Within GGA-PBEsol, Zr3TaW8 [P3m1] is found to have a density of electronic states g(E) within roughly 0.4 eV on either side of the Fermi level of 0.556 states/eV per atom and a mixing energy relative to TaW2 and ZrW2 in the P63/mmc structure of -8.236 meV/atom.
PbHgZnS3 [C2] was studied in GGA-PBEsol, where its E_form equals -0.39 eV/atom.
Mg2Cd3S5 [Imm2] was studied in GGA-PBEsol, where its volume per atom equals 23.8 Å³/atom.
A neutral Zn-on-Ni antisite (site 1 of 2) in MnNi6Zn [P-6m2] (24-atom cell, from the pure elements) was studied in GGA-PBEsol, where its formation energy E_f equals -0.25 eV.
The point defect As_{S} (site 2 of 3) in a sheet of HfPt2S3Se3 (substitution level 1/9) was studied in r²SCAN (remark: doubtful), where its vacuum work function equals 5.85 eV.
Y2Au2Pb [P42/mnm] was studied in vdW-DF3-opt2, where its density of electronic states g(E) within roughly 0.4 eV on either side of the Fermi level equals 0.515 states/eV per atom.
Within LDA, Zr4FeCo [I422] is found to have a density of electronic states g(E) within roughly 0.4 eV on either side of the Fermi level of 1.085 states/eV per atom.
The point defect S_{O} (4-fold site) in Mg2BiVO6 [Cmcm] (substitution level 1/24) was studied in r²SCAN, where its substitution energy E_sub equals 3.32 eV.
Within GGA-PBEsol, the point defect Cr_{Mo} (next to 9 Mo, 2 Ta and 3 Ti) in Ti3TaMo8 [Immm] (substitution level 1/24) is found to have a density of electronic states g(E) within roughly 0.4 eV on either side of the Fermi level of 0.768 states/eV per atom.
Within HISS, the (010) facet of Li2CaBr4 [C2/m] (d_slab = 8.5 Å) is found to have an IP of 7.98 eV.
The (100) surface of InGaWO6 [P-421m] (9.4 Å film) was studied in HSE06, where its computed bandgap equals 3.22 eV.
Within PBEsol+DMFT, the (001) facet of K2Pd3Te4 [Fmmm] (d_slab = 13.5 Å) is found to have a maximum long-time d-shell magnetic moment in the paramagnetic phase of 0.016 Bohr magnetons and a maximum instantaneous local moment of a d shell of 0.710 Bohr magnetons.
Within HSE06, a (001) film of YAuSi (about 12 Å thick (on the ordered crystal's own axes)) is found to have a computed bandgap of 0.00 eV.
The (100) facet of Rb2MnHgCl6 [Fm-3m] (d_slab = 10.8 Å) was studied in GGA-PBEsol (remark: not the ground state), where its maximum local spin moment equals 4.276 Bohr magnetons.
The (110) facet of Ir5Rh [Amm2] (d_slab = 5.8 Å) was studied in GGA-PBEsol, where its density of electronic states g(E) within roughly 0.2 eV on either side of the Fermi level equals 1.200 states/eV per atom.
Within GGA-PBEsol, Gd substituting for La in La2Cu2O5 [Pbam] (1 in 8) (remark: doubtful) is found to have a total magnetic moment per cell of 5.837 Bohr magnetons.